Simulation summary

We ran vdW-DF2 on AgMn2Hf3 (P4/mmm, No. 123) and found that its density of states within about 0.2 eV of the Fermi level is 0.755 states/eV per atom. When Ag6CdGe (P4/mmm) is calculated with DFT (r2SCAN), the density of states within about 0.2 eV of the Fermi level is 0.282 states/eV per atom.